| formula | space group | system | functional | result |
|---|---|---|---|---|
| beta-MoB2 (0001) surface | - | terminated by 2 B, with Mo beneath and, on the other side, Mo-terminated, with B beneath | r2SCAN meta-GGA | surface energy averaged over both terminations 3.36 J m-2; mean tensile surface stress τ (in-plane average) 7.1 N/m |
| MgCr3(SO4)6 | R3 | (0001) surface, ending in Cr over 3 O, 3 O, 3 S, 3 O and MgO3 and, on the other side, ending in Cr over 3 O, 3 O, 3 S, 3 O and 3 O | r2SCAN meta-GGA | surface energy averaged over both terminations 1.16 J m-2; mean tensile surface stress τ (in-plane average) -0.6 N/m |
| Cu2InAlSe4 (110) surface | I-4, #82 | Se-terminated, with CuAl beneath and, on the other side, CuInSe2-terminated, with Se beneath | r2SCAN meta-GGA | surface energy averaged over both terminations 0.44 J m-2; mean tensile surface stress τ (in-plane average) 0.4 N/m |
| BeZnSi2As4 (001) surface | I-4, #82 | terminated by a half layer of As, with ZnSi beneath and, on the other side, terminated by a half layer of As, with BeSi beneath | r2SCAN meta-GGA | surface energy averaged over both terminations 1.13 J m-2; depth of empty surface states below the conduction band minimum 0.80 eV; mean tensile surface stress τ (in-plane average) 1.2 N/m |
| YHfRu2 | P4/mmm | (001) surface, ending in Y over Ru and, on the other side, ending in Ru over Hf | r2SCAN meta-GGA | surface energy averaged over both terminations 2.17 J m-2; mean tensile surface stress τ (in-plane average) 1.2 N/m |
| WMoNiB2 (011) surface | Imm2, #44 | Ni-terminated, with WB beneath and, on the other side, MoB-terminated, with WB beneath | r2SCAN meta-GGA | surface energy averaged over both terminations 3.56 J m-2; mean tensile surface stress τ (in-plane average) 4.0 N/m |
| NbFeGe (010) surface | Amm2, #38 | terminated by a half layer of Fe, with Ge beneath and, on the other side, terminated by a half layer of Fe, with NbFeGe beneath | r2SCAN meta-GGA | surface energy averaged over both terminations 2.24 J m-2; mean tensile surface stress τ (in-plane average) 1.7 N/m |
| TiW (011) surface | Pmmn, #59 | TiW-terminated, with 2 W beneath and, on the other side, terminated by 2 Ti, with TiW beneath | r2SCAN meta-GGA | surface energy averaged over both terminations 2.70 J m-2; mean tensile surface stress τ (in-plane average) 2.6 N/m |
| MnCoSb (111) surface | Fm-3m, #225 | terminated by a half layer of Mn, with Co beneath | r2SCAN meta-GGA | surface energy averaged over both terminations 1.33 J m-2; mean tensile surface stress τ (in-plane average) 0.5 N/m |
| YFe6Ga6 (010) surface | Immm, #71 | YGa4-terminated, with Ga beneath and, on the other side, Ga-terminated, with 6 Fe beneath | r2SCAN meta-GGA | surface energy averaged over both terminations 1.60 J m-2; mean tensile surface stress τ (in-plane average) 2.0 N/m |
| MgPd4Au3 | I4/mmm | (001) surface, ending in 2 Pd over MgAu and, on the other side, ending in 2 Au over 2 Pd | r2SCAN meta-GGA | surface energy averaged over both terminations 1.44 J m-2; mean tensile surface stress τ (in-plane average) 2.5 N/m |
| Ba2IrO6 | P63mc | (10-11) surface, ending in Ba over O and, on the other side, ending in Ba over 3 O | r2SCAN meta-GGA | surface energy averaged over both terminations 0.62 J m-2; mean tensile surface stress τ (in-plane average) 0.5 N/m |